crystal; case; theory; remark; ⁶⁷Zn quadrupolar coupling constant C_Q [MHz]
a-InGaZnO₄ (cooling rate 270 K/ps); "Zn atom (bonded to 4 O; 3.62 Å from the defect) at an O vacancy holding one H (charge +1; as H on metal; the missing O was bonded to 2 In and 2 Ga; nearest metals Ga at 1.9 Å, In at 2.2 Å, Ga at 2.6 Å, In at 2.8 Å and In at 3.5 Å)"; LAK on r²SCAN geometries; "such values missed their lab check; a learned potential made the glass"; 14.3